InVO4 (I41/a), +1.5% shear strain between [100] and [001]
functional: rMS-RPBEl
mean electron effective mass: 1.06 electron masses

WTeO$_{6}$ (Cmmm), -1.6% biaxial strain in the (100) plane
functional: DFT-PBEsol
mean electron effective mass: 0.41 electron masses

Si$_{2}$H$_{4}$O$_{2}$SSe (Pc)
functional: rVV10
remark: doubtful
mean electron effective mass: 1.94 electron masses

CdZn$_{3}$S$_{3}$Se (P3m1)
functional: DFT (LDA)
mean electron effective mass: 0.13 electron masses

C$_{8}$H$_{4}$Cr$_{2}$O$_{8}$P$_{2}$ (Cmce)
functional: DFT-HSE06
mean electron effective mass: 8.09 electron masses

LuTaSe4 (P2/c), +3.6% shear strain between [001] and [010]
functional: DFT-PBEsol
mean electron effective mass: 1.30 electron masses

InSnGaF$_{6}$ (P3)
functional: r²SCAN+rVV10
mean electron effective mass: 0.65 electron masses

potassium hexafluoroantimonate(V) (Fm$\bar{3}$m)
functional: DFT (LDA)
mean electron effective mass: 1.05 electron masses

C$_{5}$FeO$_{5}$ (C2/c), at 4 GPa
functional: DFT (LDA)
mean electron effective mass: 4.32 electron masses

ZnIn2Se4 (R3m)
functional: r²SCAN+D3(BJ)
mean electron effective mass: 0.09 electron masses

delafossite copper gallium oxide (R$\bar{3}$m), +1.5% uniaxial strain along [11-20], other dimensions held
functional: DFT-HSE06
mean electron effective mass: 0.46 electron masses

SbGaS$_{2}$Se (Cmc2$_{1}$)
functional: r²SCAN+D3(BJ)
mean electron effective mass: 0.59 electron masses

TlMgSbBr$_{6}$ (P312), at 2 GPa
functional: v2-sregTM
mean electron effective mass: 1.02 electron masses

trifluorophosphine (P6$_{3}$), at 2 GPa
functional: r²SCAN+D3(BJ)
remark: doubtful
mean electron effective mass: 1.77 electron masses

AgAuZnSiS$_{4}$ (I$\bar{4}$)
functional: optB88-vdW
mean electron effective mass: 0.17 electron masses

Ba$_{3}$Al$_{2}$O$_{6}$ (I4/mmm)
functional: DFT-r2SCAN
mean electron effective mass: 1.04 electron masses

Ca$_{4}$SbBr$_{5}$ (C2/m), +1.5% uniaxial strain along [010]
functional: DFT-r2SCAN
mean electron effective mass: 0.50 electron masses

TlHCl$_{2}$ (P2$_{1}$/m)
functional: r²SCAN+rVV10
remark: doubtful: it relaxed to a cell whose proportions differ from the given one's by over 8%
mean electron effective mass: 0.53 electron masses

Ag$_{3}$HfF$_{7}$ (Cm), -2.4% uniaxial strain along [100]
functional: DFT-PBEsol
mean electron effective mass: 0.67 electron masses

Zn$_{4}$SbP$_{3}$Br$_{4}$ (Cm)
functional: r²SCAN+D3(BJ)
mean electron effective mass: 0.29 electron masses

cadmium orthogermanate (I4/mmm)
functional: vdW-DF-C09
mean electron effective mass: 0.13 electron masses
experimental value: Cd2GeO4 (amorphous): electron mass = 0.33 m_e

cotunnite (PbCl2) (Pnma)
functional: DFT-HSE06
mean electron effective mass: 0.90 electron masses

BaBi$_{2}$Al$_{2}$O$_{7}$ (R32)
functional: DFT-r2SCAN
mean electron effective mass: 0.86 electron masses

Sb$_{4}$N$_{6}$Se (Pnnm)
functional: LAK
mean electron effective mass: 0.30 electron masses

KAgCrO4 (I-4)
functional: DFT-r2SCAN
remark: doubtful: it relaxed to a cell whose proportions differ from the given one's by over 8%
mean electron effective mass: 1.48 electron masses

Y$_{2}$Pd$_{2}$O$_{5}$ (P4$_{2}$/m)
functional: DFT-PBEsol
mean electron effective mass: 1.38 electron masses

Ba$_{2}$AuO$_{2}$Br (R$\bar{3}$m)
functional: DFT-HSE06
mean electron effective mass: 0.63 electron masses

C$_{2}$H$_{6}$Cd (P2$_{1}$/c)
functional: rVV10
mean electron effective mass: 0.80 electron masses

GaSiP (R3m)
functional: SCAN
mean electron effective mass: 0.34 electron masses

chalcopyrite zinc silicon phosphide
functional: DFT-PBEsol
mean electron effective mass: 0.34 electron masses
experimental value: electron mass = 0.11 m_e (300 K, Hall effect)

TlH$_{2}$N (P2$_{1}$/m), +1% biaxial strain in the (001) plane
functional: r²SCAN-L
remark: doubtful: a label or description may not fit the structure that was computed
mean electron effective mass: 0.36 electron masses

CsTaAs2O8 (C2/m)
functional: DFT-PBEsol
remark: doubtful
mean electron effective mass: 0.97 electron masses